Calculated properties

Formula & Case & Theory & Remark & Voronoi atomic spin population ρ [electrons] \\
\hline
Si & Zn interstitial ($\mathrm{Zn_{i}}$), charge +1, spin 1/2, about Td symmetry, nucleus: Si with 4 Si at 2.35 to 2.36 Å, 4.83 Å from the atom with the most spin, mean of 4 alike & PBEsol on HSE06 geometries & probably depends on the cell's size & 0.039 \\